Simulation summary

SrCuScTe3 (space group #11); r2SCAN+rVV10; elastic constant (C44) 23.8 GPa; elastic constant (C55) 20.5 GPa; elastic constant (C66) 37.9 GPa; elastic constant (C15) -2.9 GPa; elastic constant (C25) -2.1 GPa; elastic constant (C35) 4.3 GPa
Ca2GaAl (space group #63); r²SCAN; plasma frequency 3.96 eV; rms Fermi velocity 5.33 ×10⁵ m/s; resistivity times mean free path 17.8 ×10⁻¹⁶ Ω m²; lowest plasma frequency 3.09 eV; highest plasma frequency 4.40 eV; resistivity times mean free path along best axis 14.4 ×10⁻¹⁶ Ω m²
Cu6ZnIn (space group #187); r²SCAN; states at the Fermi level per eV per atom of its element (Cu 3d) 0.086; states at the Fermi level per eV per atom of its element (Zn 3d) 0.007; states at the Fermi level per eV per atom of its element (In 5s) 0.090; states at the Fermi level per eV per atom of its element (In 5p) 0.41
Y3Mg3RhPtCu (space group P-6); r²SCAN; mean Bader basin volume (Y) 16.8 Å³; mean Bader basin volume (Mg) 8.0 Å³; mean Bader basin volume (Rh) 37.2 Å³; mean Bader basin volume (Pt) 38.3 Å³; mean Bader basin volume (Cu) 38.5 Å³
BaInIrO6 (space group P312); r²SCAN; field gradient Vzz (Ba) -4.28 ×10²¹ V/m²; field gradient's asymmetry (Ba) 0.01; quadrupole coupling size (Ba) 24.4 MHz; highest NQR line (Ba) 12.2 MHz; field gradient Vzz (In) 5.58 ×10²¹ V/m²; field gradient's asymmetry (In) 0.21
MgP4 (space group P21/c); r²SCAN; shear modulus 41.8 GPa; Young's modulus 103 GPa; Poisson ratio 0.23; density 2.49 g/cm³; hydrostatic bulk modulus 62.8 GPa; universal anisotropy index 0.30 [experiment: density 2.56 g/cm³ (CdP4 type, powder, directly measured density)]
Ca3Ag3SbP2 (space group #189); r²SCAN; formation energy -0.85 eV per atom
Y3MgRh8 (space group #160); r²SCAN; states at the Fermi level 0.56 per eV per atom
MgNiW2O8 (space group #1); r2SCAN+U; bulk modulus 129 GPa
SrEuI4 (space group #10); r2SCAN+rVV10; sizes of spin moments (with spin-orbit coupling, Eu) 6.91 μB; net spin moment (with spin-orbit coupling) 6.98 μB per formula unit
Rb3Tl3CaBr8 (space group #166); r2SCAN+rVV10 shifted to the HSE06 gap; refractive index at long wavelengths 1.79; electronic permittivity 3.22; refractive index at 589 nm 1.84; birefringence at long wavelengths 0.025; birefringence at 589 nm 0.030; Abbe number 23
Rb3Ce2ScSe6 (space group #12); r2SCAN+rVV10; nearest neighbours (Sc–Se) 2.78 Å; nearest neighbours (Ce–Se) 2.98 Å; nearest neighbours (Rb–Se) 3.38 Å